According to DD-RSH-CAM, interstitial W (W_i) in GeAsSe (Pnna) (remark: this charge state isn't settled) has a minimum W–Se interatomic distance in charge state +4 of 2.42 Å, a minimum W–As interatomic distance in charge state +2 of 2.36 Å, a minimum W–As interatomic distance in charge state +1 of 2.38 Å, a minimum W–Ge interatomic distance in charge state 0 of 2.47 Å, a minimum W–Se interatomic distance in charge state -1 of 2.24 Å and a minimum W–Se interatomic distance in charge state -2 of 2.26 Å.